First-principles data

At the r²SCAN+rVV10 level, La3AuN [Ima2] shows a width of the photon-energy range with hyperbolic dispersion of 0.00 eV and a mean ε2 over 800–2500 nm (interband only, no Drude term) of 27.

According to r²SCAN, Ta₂IrPd intermetallic [P4/mmm, no. 123] has a width of the photon-energy range with hyperbolic dispersion of 0.00 eV and a mean ε2 over 800–2500 nm (interband only, no Drude term) of 30.

According to r²SCAN, La2ScAu3Ga4 [P-4m2] has a width of the photon-energy range with hyperbolic dispersion of 0.00 eV and a mean ε2 over 800–2500 nm (interband only, no Drude term) of 34.

At the r²SCAN level, yttrium iron germanide (YFe₂Ge₂) [I4/mmm, no. 139] shows a width of the photon-energy range with hyperbolic dispersion of 0.00 eV and a mean ε2 over 800–2500 nm (interband only, no Drude term) of 26.

At the r²SCAN level, CaInGa2 [P4/mmm] shows a width of the photon-energy range with hyperbolic dispersion of 0.00 eV and a mean ε2 over 800–2500 nm (interband only, no Drude term) of 52.

According to r²SCAN, La2Pd3Zn4In [P-4m2] has a width of the photon-energy range with hyperbolic dispersion of 0.00 eV and a mean ε2 over 800–2500 nm (interband only, no Drude term) of 42.

According to r²SCAN, neodymium nickel arsenide (NdNi₂As₂) [I4/mmm, no. 139] has a width of the photon-energy range with hyperbolic dispersion of 0.00 eV and a mean ε2 over 800–2500 nm (interband only, no Drude term) of 31.

According to r²SCAN, SrIn₆Sn₂ intermetallic [P3̄m1, no. 164] has a width of the photon-energy range with hyperbolic dispersion of 0.00 eV and a mean ε2 over 800–2500 nm (interband only, no Drude term) of 80.

According to r²SCAN, Ta₆CaC₃S₆ [C2/m, no. 12] has a width of the photon-energy range with hyperbolic dispersion of 1.35 eV and a mean ε2 over 800–2500 nm (interband only, no Drude term) of 7.4.

According to r²SCAN, LaAgAu₄Ga₂ intermetallic [R3̄m, no. 166] has a width of the photon-energy range with hyperbolic dispersion of 0.00 eV and a mean ε2 over 800–2500 nm (interband only, no Drude term) of 48.

At the r²SCAN level, Pd3Ge4 [R-3m] shows a width of the photon-energy range with hyperbolic dispersion of 0.00 eV and a mean ε2 over 800–2500 nm (interband only, no Drude term) of 37.

According to r²SCAN, YScIr₂ intermetallic [Cmmm, no. 65] has a width of the photon-energy range with hyperbolic dispersion of 0.00 eV and a mean ε2 over 800–2500 nm (interband only, no Drude term) of 53.

At the r²SCAN+rVV10 level, SrCa5Bi6 [P2/m] shows a width of the photon-energy range with hyperbolic dispersion of 1.03 eV and a mean ε2 over 800–2500 nm (interband only, no Drude term) of 23.

According to r²SCAN, Sr₂Zn₃Ga₂ intermetallic [C2/m, no. 12] has a width of the photon-energy range with hyperbolic dispersion of 0.00 eV and a mean ε2 over 800–2500 nm (interband only, no Drude term) of 31.

At the r²SCAN level, lanthanum rhodium gallium silicide (La₂Rh₃GaSi₄) [P4̄m2, no. 115] shows a width of the photon-energy range with hyperbolic dispersion of 0.00 eV and a mean ε2 over 800–2500 nm (interband only, no Drude term) of 33.

At the r²SCAN level, yttrium palladium silicide (Y₃Pd₂Si₄) [C2/m, no. 12] shows a width of the photon-energy range with hyperbolic dispersion of 0.00 eV and a mean ε2 over 800–2500 nm (interband only, no Drude term) of 30.